DFT results

With r²SCAN, we obtain for OsSc3C3 [Cmcm] a mean Bader basin volume (Sc) of 10.0 Å³, a mean Bader basin volume (Os) of 22.2 Å³ and a mean Bader basin volume (C) of 14.3 Å³.